AuIn (Fm-3m, No. 225)
functional: r2SCAN
cell volume per atom: 23 Å3/atom

BaSnAs2 (C2/c)
functional: r2SCAN
cell volume per atom: 32 Å3/atom

Sc2Se2S (R-3m, No. 166)
functional: r2SCAN+rVV10
cell volume per atom: 23 Å3/atom

Tm2Ni3Si5 (Ibam, No. 72)
functional: r2SCAN
cell volume per atom: 14 Å3/atom